compound & case & method & remark & result \\
\hline
the CsCl-type NiAl(110) / 12.1 N atoms per nm² / CsCl-type NiAl(110) junction & listed from the bottom up, close-packed rows parallel & PBEsol & the same calculation in r2SCAN missed its lab check; an idealized interface; the parted faces rebuild; a lower structure may exist & work of separation (at the weakest cut) 2.66 J/m² \\
amorphous InGaZnO_x (In/Ga/Zn molar ratio 3/1/1) & O atom (bonded to 3 In and 1 Zn; 3.85 Å from the defect) at interstitial H (charge -1; as a hydroxyl; nearest metals In at 2.6 Å, In at 2.6 Å, In at 3.2 Å, Ga at 3.3 Å and Zn at 3.7 Å) & LAK on r2SCAN geometries & such values missed their lab check; a learned potential made the glass; metals trap two of the electrons, and in HSE06 such forms are almost never as stable as charge +1 & quadrupole coupling C_Q of ¹⁷O 2.43 MHz \\